crystal & space group & case & functional & remark & result \\
\hline
the reaction CH3CH2I* → CH3CHI* + H* on Ru(0001) precovered with 4.9 I per nm² & - & 1.02 nm² cell & optB88-vdW//rev-vdW-DF2 & the same calculation in rev-vdW-DF2 missed its lab check on clean surfaces' barriers; any barrier to entering the layer is left out & transition-state energy referenced to the vapor-phase reactant 0.39 eV \\
β-Si3N4 & P63/m & C on Si's site next to Ti on Si's site, net spin 0 μB at charge -2 and 1 μB at charge -3, in a metastable form at charge -2 & HISS & it has rearranged away from the named sites & mass-weighted atomic displacement between the relaxed -2 and -3 charge states 1.12 amu^½ Å; largest shift in atomic position between the relaxed -2 and -3 charge states 0.10 angstrom \\
ZB gallium arsenide & - & fluorine at the arsenic position, spin-polarized, total moment 1 μB at charge state +1 and 0 μB at charge state 0 & HISS & one charge is never the lowest (negative U); it has rearranged away from the named sites; this method missed its lab check & (+/0) defect level above the top of the valence band 0.61 eV; (+/0) defect level below the bottom of the conduction band 1.11 eV \\
H$_{3}$O⁺-assisted cleavage of the Si–O bond by H$_{3}$PO$_{4}$ in water for the Si(OSiH$_{3}$)(OH)$_{2}$-OSiH$_{3}$ cluster model of SiO$_{2}$ & - & 3 additional explicit water molecules, 1 M preassociated etchant, associative pathway & LC-ωPBE-D3(BJ)/SMD//B3LYP-D4 & this method missed its lab check; in ωB97M-V/SMD it lies below a neighboring minimum, so is no barrier from that side & relative Gibbs energy of TS3 (Si-O scission, 25 °C, separated reactants = 0) 72.8 kJ/mol \\
purple plague & Fm-3m, #225 & vacancy-mediated cadmium diffusion, replacing aluminum, with an aluminum-site vacancy as its partner & RPBE on r²SCAN geometries & not checked against measurements; activation energies built on it missed their lab check & activation energy for migration in three dimensions 0.89 eV; energy of the highest solute–vacancy exchange transition state above the lowest-energy solute–vacancy pair 0.55 eV \\
bare Cu2O(111) & - & surface Cu atom (bonded to O, and to Br of the adsorbate; 0.6 Å below the adsorbate-free surface's top heavy atom) beside reacted HBr (split into Br (on Cu) and H (on O)), coverage 0.81 per nm² & r²SCAN ΔSCF on r²SCAN+rVV10 geometries & its lab check passed, but had no case like this; another termination may be more stable; the surface is metastable, as it has a lower form; includes a rearrangement of the slab; its calibration, in a metal, may not carry over; other products may be lower; less sure for a transition metal in a compound & Cu 2p3/2 binding energy (referenced to the vacuum level of the adsorbate-free surface, calibrated to one measured line) 937.62 eV \\
copper & Fm-3m, #225 & Ni_Cu-N_i pair, 108-atom host supercell & r²SCAN & not checked against measurements & binding energy of the lowest-energy configuration found (positive = attractive) 0.365 eV \\
InGaZnO$_{4}$ (amorphous, low density, 4.75 g/cm³) & - & In atom (with a share of the trapped electrons; neighbours O at 2.07, 2.30 and 2.31 Å; nearest metal In at 2.80 Å; 1.41 Å from the defect) at an O vacancy with one H 3.0 Å away (charge -1; as H on metal; the missing O was bonded to 2 In and 1 Zn; the metals nearest to the vacant site are In at 1.4 Å, In at 2.4 Å, Zn at 2.6 Å, Ga at 3.1 Å and In at 3.7 Å) & HSE06 on r²SCAN geometries & such values missed their lab check, which had only other elements; a learned potential made the glass; metals trap two of the electrons, and in HSE06 such forms are almost never as stable as charge +1 & ¹¹⁵In nuclear quadrupole coupling constant (C_Q) -429 MHz; EFG asymmetry parameter η 0.15 \\
c-boron nitride & - & magnesium-carbon pair (Mg$_{B}$–C$_{N}$), charge -1, spin 1/2, about C3v symmetry, nucleus: N with 4 B at 1.54 to 1.58 Å, 2.33 Å from the atom with the most spin, mean of 3 alike & HSE & - & l = 1 component of the spin population in the atom's PAW sphere 0.036 electrons \\
Si$_{28}$B$_{6}$P$_{4}$O$_{75}$ glass (a borophosphosilicate with Si, B and P in the atomic proportions 14:3:2) & - & reaction P-O + CH3OH → P-OCH3 + H-O of one molecule with one P-O bond, one representative 1.59 Å P–O bond in a 129° P–O–Si linkage, with 4 O ligands on the attacked P and 1 P and 1 Si on the leaving O & transition-state theory on r²SCAN+rVV10 & not checked against measurements; the glass is a bond-switching model; other bonds change too; the highest of 3 saddles; the H passes by way of another atom; a higher saddle may lie on the way; no tunnelling or back reaction & pre-exponential factor including the ZPE term at 25 °C (log10 of the value in s⁻¹) 12.9; pre-exponential factor including the ZPE term at 400 °C (log10 of the value in s⁻¹) 12.3; pre-exponential factor including the ZPE term at 900 °C (log10 of the value in s⁻¹) 12.1 \\
alpha-calcium fluoride & - & gold at the calcium position & HSE & - & distance between Au and its nearest neighbor F in the +3 charge state 1.90 angstrom; Au displacement from the ideal lattice site, charge state +3 0.00 angstrom; distance between Au and its nearest neighbor F in the +2 charge state 1.94 angstrom; Au displacement from the ideal lattice site, charge state +2 0.01 angstrom; distance between Au and its nearest neighbor F in the +1 charge state 1.95 angstrom; Au displacement from the ideal lattice site, charge state +1 0.00 angstrom \\
amorphous In$_{2}$O$_{3}$ & - & O atom (bonded to 3 In; 3.78 Å from the defect) at an O vacancy holding two H (charge +2; as one H on metal and a hydroxyl; the missing O was bonded to 4 In; nearest metals In at 2.0 Å, In at 2.3 Å, In at 2.4 Å, In at 2.9 Å and In at 4.0 Å) & r²SCAN & not checked against measurements; a learned potential made the glass; without the cell's charged background, about 0.2 eV higher per unit of positive charge; with the core hole its sign may differ & O 1s XPS binding energy shift (initial-state approximation) referenced to the mean of all O sites in the defect-free film -0.08 eV; O 1s binding energy shift in the initial-state approximation, relative to the same atom without the defect 0.21 eV \\